- Ni2IrCu (Cmmm): r2SCAN meta-GGA spin wave stiffness D 550 meV Å², exchange stiffness A 6.3 pJ/m
- Ag3MoI2Br6 (C2/m): r2SCAN meta-GGA spin wave stiffness D 765 meV Å², exchange stiffness A 1.1 pJ/m
- Ti3Mo3Ga2 (R32): r2SCAN meta-GGA spin wave stiffness D 260 meV Å², exchange stiffness A 0.44 pJ/m
- V2RhGe (P2_1/m): r2SCAN meta-GGA spin wave stiffness D 2430 meV Å², exchange stiffness A 8.7 pJ/m
- LiNiTc2O8 (P-3m1): r2SCAN meta-GGA spin wave stiffness D 310 meV Å², exchange stiffness A 0.82 pJ/m
- Ra2LaPtO6 (Fm-3m): r2SCAN meta-GGA spin wave stiffness D 631 meV Å², exchange stiffness A 1.6 pJ/m
- Ag2RhF6 (P4_2/mnm): r2SCAN meta-GGA spin wave stiffness D 390 meV Å², exchange stiffness A 1.2 pJ/m
- V4Cr3Rh (P4/mmm): r2SCAN meta-GGA spin wave stiffness D 10000 meV Å², exchange stiffness A 24 pJ/m
- Rb2Li2BaF7 (I4/mmm): r2SCAN meta-GGA spin wave stiffness D 452 meV Å², exchange stiffness A 1.0 pJ/m
- Ba2YF8 (C2/m): r2SCAN meta-GGA spin wave stiffness D 226 meV Å², exchange stiffness A 0.54 pJ/m
- TiNiP (P-62m): r2SCAN meta-GGA spin wave stiffness D 408 meV Å², exchange stiffness A 2.0 pJ/m
- MnCoAs2 (Pnnm): r2SCAN meta-GGA spin wave stiffness D 661 meV Å², exchange stiffness A 18 pJ/m
- PrNiO3 (R-3c): r2SCAN meta-GGA spin wave stiffness D 420 meV Å², exchange stiffness A 3.0 pJ/m
- VCoB (P-62m): r2SCAN meta-GGA spin wave stiffness D 474 meV Å², exchange stiffness A 11 pJ/m
- Ba2LaIrO6 (Fm-3m): r2SCAN meta-GGA spin wave stiffness D 438 meV Å², exchange stiffness A 2.2 pJ/m
- K3NaHg2F9 (P-3m1): r2SCAN meta-GGA spin wave stiffness D 396 meV Å², exchange stiffness A 0.63 pJ/m
- Zr2V3Mn (R-3m): r2SCAN meta-GGA spin wave stiffness D 2240 meV Å², exchange stiffness A 15 pJ/m
- ScRh4PdGa2 (P4/mmm): r2SCAN meta-GGA spin wave stiffness D 738 meV Å², exchange stiffness A 3.1 pJ/m
- Pd3Pt5 (P4/mmm): r2SCAN meta-GGA spin wave stiffness D 566 meV Å², exchange stiffness A 4.7 pJ/m
- SrGaF6 (R-3m): r2SCAN meta-GGA spin wave stiffness D 281 meV Å², exchange stiffness A 1.1 pJ/m
- Cs2LiNiBr6 (P-3m1): r2SCAN meta-GGA spin wave stiffness D 271 meV Å², exchange stiffness A 0.37 pJ/m
- Pd6PtAg (P4/mmm): r2SCAN meta-GGA spin wave stiffness D 724 meV Å², exchange stiffness A 5.8 pJ/m
- Ag3ZrF8 (Pm-3m): r2SCAN meta-GGA spin wave stiffness D 431 meV Å², exchange stiffness A 1.1 pJ/m
- YCo4Sn4Ge2 (I-42m): r2SCAN meta-GGA spin wave stiffness D 289 meV Å², exchange stiffness A 0.85 pJ/m
- Sr2MgReO6 (I4/m): r2SCAN meta-GGA spin wave stiffness D 674 meV Å², exchange stiffness A 2.2 pJ/m
- Ba2LuIrO6 (Fm-3m): r2SCAN meta-GGA spin wave stiffness D 419 meV Å², exchange stiffness A 2.4 pJ/m
- Ag2FeF6 (C2/m): r2SCAN meta-GGA spin wave stiffness D 199 meV Å², exchange stiffness A 2.6 pJ/m
- AgPdCl2F4 (P-1): r2SCAN meta-GGA spin wave stiffness D 102 meV Å², exchange stiffness A 0.31 pJ/m
- ScFe2BP (I4mm): r2SCAN meta-GGA spin wave stiffness D 498 meV Å², exchange stiffness A 16 pJ/m
- LaTa4O12 (Im-3m): r2SCAN meta-GGA spin wave stiffness D 327 meV Å², exchange stiffness A 0.50 pJ/m
- BaSrMgNbO6 (F-43m): r2SCAN meta-GGA spin wave stiffness D 557 meV Å², exchange stiffness A 1.7 pJ/m
- SrScRuO6 (P312): r2SCAN meta-GGA spin wave stiffness D 514 meV Å², exchange stiffness A 1.6 pJ/m